Compound	Space group	Case	Theory	Tensile surface stress averaged over directions [N/m]
(101)-oriented RbGdTe4 surface	P4/nbm	top layer Te, then Te	r2SCAN+rVV10	0.7
(100)-oriented In3SeS3 surface	I-43m	top layer In3SeS2, then S	r²SCAN	0.7
(112)-oriented CaZn2Al2 surface	I4/mmm	top layer Zn, then CaAl2	r²SCAN	0.7
(010)-oriented Ba2MgAs2 surface	Cmc2_1	top layer Ba, then As	r2SCAN+rVV10	-0.4
(010)-oriented NiSnTe surface	Pmn2_1	top layer Te, then Ni	r²SCAN	1.2
(010)-oriented Sr4Mn3O10 surface	Cmce	top layer O, then Sr and Mn	r2SCAN+U	1.1
(001)-oriented Ca2CoIrO6 surface	P2_1/c	top layer half a plane of Ca2O2, then 2 O, CoIr, 2 O, Ca2O2 and 2 O	r2SCAN+U	1.2
(110)-oriented Nb3As surface	P4_2/n	top layer Nb, then Nb and Nb	r²SCAN	0.5
(100)-oriented ordered In0.125Ga0.875Sb surface	F-43m	top layer half a plane of Ga, then 4 Sb	r2SCAN+rVV10	0.3
(001)-oriented EuBi2S4 surface	Pnma	top layer S, then S and Eu	r²SCAN	0.5
CaPb3	Pm-3m	(111) surface, ending in CaPb3 over CaPb3	r²SCAN	0.7
(01-1)-oriented Sn2H3CPO3Cl2 surface	P-1	top layer SnH, then Cl	r2SCAN+rVV10	0.1
(131)-oriented PrCuSn2 surface	Cmcm	top layer Cu, then Sn	r²SCAN	1.7
(100)-oriented NaAu(CN3S2)2·3H2O surface	P-1	top layer HO (out of NSHO2), then 2 H (out of N2H2), 2 N (out of N2H2), NSO (out of NSHO2) and N	r2SCAN+rVV10	0.0
(011)-oriented ScTi2N3 surface	Immm	top layer half a plane of Sc, then N	r²SCAN	1.6
Dy2CoGe2	C2/m	(20-1) surface, ending in Dy over DyGe	r²SCAN	1.2
VNiP	Pnma	(100) surface, ending in V over Ni	r²SCAN	-0.7
Zr2V2C3	C2/m	(31-1) surface, ending in V over Zr2C3	r²SCAN	2.2
(001)-oriented CoIn3 surface	P4_2/mnm	top layer In, then CoIn	r²SCAN	0.2
(103)-oriented Pd2Ag surface	I4/mmm	top layer Pd2Ag, then Pd2Ag	r²SCAN	2.0
CaCu2Si2	I4/mmm	(103) surface, ending in Cu over Si	r²SCAN	-0.9
(101)-oriented chalcopyrite In0.5Al0.5As surface	I-42d	top layer half a plane of As, then In	r2SCAN+rVV10	1.7
(10-10)-oriented CaGaGe surface	P6_3/mmc	top layer half a plane of Ca, then GaGe	r²SCAN	1.4
Cu2HgGeSe2S2	C2	(100) surface, ending in half a plane of Cu over Se	r²SCAN	0.0